crystal & space group & system & theory & remark & result \\
\hline
gold carbide (AuC₆) & P6/mmm & - & GFN1-xTB (tight binding) & doubtful: it relaxed to a cell whose proportions differ from the given one's by over 8% & density of states within about 0.2 eV of the Fermi energy 0.271 states/eV per atom \\
rock-salt ZrN & Fm-3m & - & TPSS & - & density of states within about 0.2 eV of the Fermi energy 0.333 states/eV per atom \\
lithium cobalt nitride (LiCo₆N₄) & P-6m2 & - & PBE & - & density of states within about 0.4 eV of the Fermi energy 0.848 states/eV per atom; spin polarization around the Fermi energy 0.42 %; maximum atom-resolved spin moment 0.805 μ_B \\
Ge₅Si₃C₂ & Cm & - & LDA & doubtful: it includes the strain energy of another functional's geometry & ΔHf 0.34 eV atom⁻¹ \\
TaNb3Bi4 & Pmm2 & +2% uniaxial strain along [001] & PBE & - & cell length a 3.814 angstrom; length of lattice vector b 3.836 angstrom; unit cell dimension c 12.82 angstrom; calculated density 11.47 g/cc; average nearest-neighbor distance 2.893 angstrom; shortest bond length from Bi to its first coordination sphere 2.891 angstrom \\
B2 NiMn & Pm-3m & - & MACE-MPA-0 (machine-learned potential) & - & bulk modulus B 159 GPa \\
ZnSiN₂ & R3m & under biaxial strain of +1.6% in the (0001) plane, other dimensions fixed & PBE0@PBE & - & calculated band gap Eg 2.52 eV \\
CoNi3Ge2Si2 & Pm & +2.25% biaxial strain in the (001) plane, other dimensions held & PET-OMat-S (machine-learned potential) & - & strain energy per atom 13.72 meV per atom; average in-plane stress (σxx + σyy)/2 (tensile > 0) 7.195 GPa \\
HgSnS2 & R3m & - & LDA (VWN) & - & calculated minimum direct band gap 0.598 eV \\
MnGeSb2TeSe4 & Cm & - & PET-OMat-S (machine-learned potential) & - & atomic volume 27.3 Å³/atom \\
MnCoPt4Al2 & R-3m & at 5 GPa & PBEsol & - & atomic volume 13.6 Å³/atom \\
HgAlInTe2Se2 & C2 & - & PBE & - & harmonic average of the effective mass of holes over crystal directions 0.231 m0 \\
CoCuIn & P3m1 & - & PBE & - & ΔHf 0.20 eV atom⁻¹ \\
lithium barium vanadium oxide (Li₂BaV₂O₇) & Cmcm & - & PBE+U & - & ΔHf -2.52 eV atom⁻¹ \\
TiSiC₂ & P-4m2 & - & PBE & without LO-TO splitting & highest phonon wavenumber at q = 0 (without LO–TO splitting) 747 cm⁻¹ \\
ruthenium vanadium oxide (RuV₃O₈) & Cmmm & - & CHGNet 0.3.0 (machine-learned potential) & doubtful: it relaxed to a cell whose proportions differ from the given one's by over 8% & Hill shear modulus 54.44 GPa; Hill Young's modulus EH 148.8 GPa; Poisson's ratio (Voigt–Reuss–Hill average) 0.366; speed of sound (longitudinal, polycrystalline) 7.156 km/s; vt (polycrystal) 3.288 km/s; Debye temperature from elastic constants 503.8 K \\
Nb-Sn compound NbSn & P6₃mc & - & PBEsol & - & density of states within about 0.2 eV of the Fermi energy 1.374 states/eV per atom \\
Na₆SbBi & P-6m2 & +1% strain applied along the [1-100] axis & PBE & without LO-TO splitting & highest phonon wavenumber at q = 0 (without LO–TO splitting) 185 cm⁻¹ \\
titanium platinum silicide (TiPtSi) & F-43m & - & PBEsol & - & lowest optical phonon frequency at Γ (imaginary shown as negative) 258.0 cm⁻¹ \\
indium aluminum oxide (InAlO₃) & C2/m & - & r²SCAN+rVV10 & - & calculated minimum direct band gap 3.311 eV \\
CdZnS2 & P3m1 & - & B3LYP & - & calculated minimum direct band gap 2.736 eV \\
strontium hafnium lead oxide (Sr₂HfPbO₆) & Fm-3m & - & RPBE & - & calculated minimum direct band gap 2.764 eV \\
gallium aluminum nitride (GaAlN₂) & P3m1 & +1% strain applied along the [0001] axis & HSE06@PBE & - & calculated band gap Eg 3.97 eV \\
CdHgSSe & Pmm2 & - & LDA & - & atomic volume 26.1 Å³/atom \\
Si₃C₂Ge & Imm2 & - & LDA & - & density of states within about 0.2 eV of the Fermi energy 0.131 states/eV per atom \\
Fe-Pt-Ni compound Fe₂PtNi & Pmmm & -0.8% equibiaxial strain in (010) & EAM (force field) & - & strain energy per atom 0.470 meV per atom; average in-plane stress (σxx + σyy)/2 (tensile > 0) -0.811 GPa \\
PbSb2O6 & P-31m & at 3 GPa & PBE & without LO-TO splitting & highest phonon wavenumber at q = 0 (without LO–TO splitting) 634 cm⁻¹ \\
magnesium lanthanum scandium oxide (MgLaScO₄) & I4mm & - & r2SCAN & - & electron effective mass m* 0.65 m0 \\
Au3Bi & Fm-3m & - & PBEsol & - & lowest optical phonon frequency at Γ (imaginary shown as negative) 57.81 cm⁻¹ \\
Zn2TeSe & R-3m & - & PET-OMat-S (machine-learned potential) & without LO-TO splitting & highest phonon wavenumber at q = 0 (without LO–TO splitting) 157 cm⁻¹ \\
niobium arsenide (Nb₅As₆) & P6₃/mcm & - & PBE & doubtful: it includes the strain energy of another functional's geometry & ΔHf -0.36 eV atom⁻¹ \\
sodium magnesium antimonide (NaMgSb) & P4/nmm & -3.6% equibiaxial strain in (001) & GW (G₀W₀@LDA) & - & calculated minimum direct band gap 1.786 eV \\